{"compound": "amorphous InZnO_x (In/Zn = 2/1)", "system": "In atom (with a share of the trapped electrons; neighbours O at 2.11, 2.12, 2.18 and 2.28 Å; nearest metal Zn at 3.07 Å; 2.79 Å from the defect) at interstitial H (charge -1; as a hydroxyl; nearest metals Zn at 2.4 Å, Zn at 2.7 Å, Zn at 2.7 Å, In at 2.8 Å and In at 2.9 Å)", "method": "r²SCAN", "remark": "a learned potential made the glass; it may ionize in a larger cell; metals trap two of the electrons, and in HSE06 such forms are almost never as stable as charge +1; includes a lasting rearrangement of the glass", "change in atomic-sphere s occupancy Δns (same atom, with the defect minus without)": 0.05}